First-principles data

Task: estimate the r2SCAN ΔSCF result for a metal with a share of the trapped electrons at an O vacancy (charge 0) in a-InGaZnO$_4$ obtained at a quenching rate of 3 K ps⁻¹ (remark: not checked against measurements; a learned potential made the glass; some sites may ionize in a larger cell; some sites include a lasting rearrangement of the glass).
Answer: site-averaged In 3d CLS (18 In sites, site BE minus mean In BE in the defect-free film) -0.36 eV, minimum In 3d core-level binding-energy shift over 18 In sites (relative to the In mean in the defect-free film) -0.81 eV, In 3d core-level shift (CLS) from the mean In 3d BE of the defect-free film, maximum across the 18 sites that are In 0.00 eV, dispersion (1 s.d.) of indium 3d core-level shifts among the 18 such sites occupied by indium 0.28 eV, site-averaged In 3d CLS in 4-fold oxygen coordination (8 sites, site BE minus mean In BE in the defect-free film) -0.30 eV and site-averaged In 3d CLS in 5-fold oxygen coordination (8 sites, site BE minus mean In BE in the defect-free film) -0.44 eV